Computed values

Within N12, the (11-20) surface plane of LuCuSi (lutetium copper silicide) in P6_3/mmc (slab thickness = 4.1 Å) is found to have an ionization potential of 3.83 eV.

Within DFT-HSE06, the (11-20) surface of KLi2AsBr6 in R-3 (13.4 Å film) is found to have an ionization potential of 7.31 eV.

A sheet of MgB2F8 in C2/m (layer count 1) was studied in HSE06+D3, where its ionization potential equals 12.47 eV.

Within DFT-PBEsol, the HgSbP (11-20) surface in P3m1 (slab thickness = 7.7 Å) is found to have an ionization potential of 4.49 eV.

Within DFT-HSE06, the (100) surface plane of HgZnTe2 (mercury zinc telluride) in Pna2_1 (slab thickness = 3.8 Å) is found to have an ionization potential of 5.68 eV.

the CsAuClF2 (010) surface in C2/m (slab thickness = 9.8 Å) was studied in DFT-PBEsol, where its ionization potential equals 6.14 eV.

The (100) surface plane of Fr4RbBr5 (francium rubidium bromide) in Immm (slab thickness = 5.1 Å) was studied in DFT-r2SCAN, where its ionization potential equals 5.65 eV.

Within HSE06+D3(BJ), a sheet of RhPoAt in C2/m (layer count 1) is found to have an ionization potential of 5.00 eV.